Simulation summary

Calculations on an isolated Pd adatom on clean β-Si3N4(0001) with transition-state theory on HSE06//r2SCAN+rVV10 with r2SCAN+rVV10's prefactor (remark: the same calculation in r2SCAN+rVV10 missed its lab check on barriers; the surface is metastable, as it has a lower form) yield a single-path hopping rate in the most favorable direction at 25 °C of 2e-21 s⁻¹, a single-path hopping rate in the most favorable direction at 100 °C of 1.1e-14 s⁻¹, a single-path hopping rate in the most favorable direction at 250 °C of 5.7e-07 s⁻¹ and a single-path hopping rate in the most favorable direction at 400 °C of 0.011 s⁻¹. Calculations on a near-interface oxygen interstitial in Al2O3/4H-SiC(0001) (d = 5.2 Å into a-Al2O3, interface 2 (4H-SiC C face, (000-1)), 2Al bonded at charge 0, 3Al bonded at charge -2) with HISS (remark: one site in one model; the defect moves or rebonds away from this site; its depth differs with its charge; the same calculation in HSE06 missed its lab check) yield a Fermi level above the 4H-SiC VBM at which charge states 0 and -2 have equal formation energy of 0.52 eV. With r2SCAN ΔSCF, we obtain for a Ga atom (neighbours O at 1.82, 1.85, 1.88 and 1.89 Å; nearest metal Ga at 2.79 Å) in amorphous In-Ga-Zn oxide (In:Ga:Zn = 2:3:1) (defect-free, quenched sample 7) (remark: not checked against measurements; a learned potential made the glass) a Ga 2p binding energy relative to the average for gallium in the defect-free film of -0.46 eV. Calculations on an O atom (bonded to 1 Si at 1.60 Å and 1 In at 2.08 Å with an angle of 135°; 2.4 Å from the defect's centre; 0.7 Å into the amorphous SiO2 from the interface) at interstitial H (charge +1; 0.6 Å into the amorphous InGaZnO4 from the interface) in a stack of model 2 of an amorphous SiO2 film on amorphous InGaZnO4 with r2SCAN ΔSCF on HSE06 geometries (remark: atoms' shifts narrowly missed their lab check; one small model of the interface; atoms move off their sites) yield a XPS binding-energy shift of O 1s from the same atom's defect-free value of 1.00 eV. Calculations on scandium diffusing by the vacancy mechanism in CoSi2 (cobalt silicide) (Fm-3m) (initial Sc substitution on the Co sublattice with an Co vacancy, most stable pair places Sc on a Si site, chemical-potential bounds set by the pure elements or zero vacancy formation energy, no other compounds considered) with RPBE on r2SCAN geometries (remark: the same calculation in r2SCAN missed its lab check; diffusion in real samples may be far faster) yield an activation energy of diffusion with equilibrium vacancies, Co-rich of 2.66 eV and an activation energy of diffusion with equilibrium vacancies, Si-rich of 1.42 eV. Calculations on HCOOH(ads) → COOH(ads) + H(ads) on MeCp-covered Rh(211) (1.7 MeCp/nm²) (1.78 nm² surface supercell) with rev-vdW-DF2 (remark: this method missed its lab check on clean surfaces' barriers; the layer has a lower arrangement that the search missed; no saddle, as the path falls straight to the products) yield a ΔE_max of the proposed path vs. adsorbed reactant of 0.07 eV and a peak energy of the proposed pathway relative to the adsorbed products at infinite separation of 0.81 eV. With PBEsol on rescaled r2SCAN geometries, we obtain for the substitutional-interstitial Mo-N pair (Mo on the Ru site) in Ru (P6_3/mmc) (96-site supercell, pair separation 2.02 Å, 4 common host neighbors, N coordinated by 5 Ru) (remark: not checked against measurements) an E_b (positive if bound) of 0.416 eV. With HSE06 on r2SCAN geometries, we obtain for an O atom (bonded to 2 In and 1 Ga; 2.74 Å from the defect) at an O vacancy (charge +2; the missing O was bonded to 2 In and 1 Zn; nearest metals Zn at 2.4 Å, Zn at 2.6 Å, In at 2.7 Å, In at 3.0 Å and In at 3.1 Å) in amorphous InGaZnO_x (In/Ga/Zn molar ratio 2/1/3) (remark: such values missed their lab check; a learned potential made the glass; the sign means little, as η is near 1) a ¹⁷O quadrupolar coupling constant C_Q of 5.16 MHz.